Q: What does SevenNet-l3i5 (machine-learned potential) give for VTiSi4 (F222) (remark: without LO-TO splitting)?
A: The top optical phonon is 447 cm-1.

Task: estimate the SevenNet-0 (machine-learned potential) result for Sc₃NiAu₂ (P3̄m1) (remark: without LO-TO splitting).
Answer: top optical phonon 186 cm-1

Task: estimate the SevenNet-l3i5 (machine-learned potential) result for ScNi₂Ge₂ (I4/mmm) (remark: without LO-TO splitting).
Answer: top optical phonon 272 cm-1

Task: estimate the PBEsol result for InGaBP₃ (Cm) (remark: without LO-TO splitting).
Answer: top optical phonon 688 cm-1

Q: What does PBEsol give for Zr₅MoRh₄ (P4/mmm) (remark: without LO-TO splitting)?
A: The top optical phonon is 244 cm-1.

Task: estimate the PET-OMAD-S (machine-learned potential) result for RhAuCuZn (F4̄3m) (remark: without LO-TO splitting).
Answer: top optical phonon 204 cm-1

Q: What does PBEsol give for PdGaAl (I4mm) (remark: without LO-TO splitting)?
A: The top optical phonon is 320 cm-1.

Task: estimate the PET-OMat-S (machine-learned potential) result for Y₃Ru₂In (P4/mmm) (remark: without LO-TO splitting).
Answer: top optical phonon 203 cm-1

Task: estimate the PBEsol result for NiAl₅ (P3̄m1) (remark: without LO-TO splitting).
Answer: top optical phonon 343 cm-1

Task: estimate the PBEsol result for Hf₂ZrVN₄ (R3m) (remark: without LO-TO splitting).
Answer: top optical phonon 555 cm-1

Q: What does MACE-MPA-0 (machine-learned potential) give for BaSrMg₂Bi₄ (I4mm) (remark: without LO-TO splitting)?
A: The top optical phonon is 237 cm-1.

Task: estimate the PBEsol result for AuGaS₂ (R3̄m) (remark: without LO-TO splitting).
Answer: top optical phonon 441 cm-1